Computed values

Crystal & Case & Theory & Remark & QTAIM charge of the attacked Mg center [e] & Bader charge q(O) of the leaving atom [e] & Bader effective charge of the attacking H atom from the molecule [e] & Transferred-H Bader charge [e] \\
\hline
amorphous MgSiO₃ network & reaction Mg-O + H2 → Mg-H + H-O of one molecule with one Mg-O bond, product, typical 1.99 Å bond, attacked Mg [5 O], leaving O [1 Si, 2 Mg, 121° and 145° to the bond] & r2SCAN+rVV10 & a learned potential made the glass; other bonds change too; the attacked bond doesn't fully break & 1.69 & -1.54 & -0.73 & 0.65 \\